Simulation summary

Q: What does GGA-PBEsol give for FeNiCo6Al4 (Pmmm) (1 + 1 superlattice)?
A: The mean separation ⟨d⟩ between nickel and its 8 closest neighbors is 2.411 Å.

Q: What does r²SCAN give for Zr8MnNi (C2/m) (1 + 1 superlattice) (remark: doubtful: the cells may differ in a second way, such as a distortion that only some of them made, so their differences needn't come from the stated change)?
A: The mean separation ⟨d⟩ between nickel and its 8 closest neighbors is 2.782 Å.